Bi_Mo in free-standing monolayer 2H-MoTe2 by HSE (remark: such sites, shapes and spins missed their lab check) => dNN(Bi–Te), q = +1 2.97 Å, Bader partial charge on the Bi atom, cell charge +1 0.79 e, dNN(Bi–Te), q = 0 2.99 Å, Bader partial charge on the Bi atom, cell charge 0 0.82 e, dNN(Bi–Te), q = -1 2.96 Å, Bader partial charge on the Bi atom, cell charge -1 0.84 e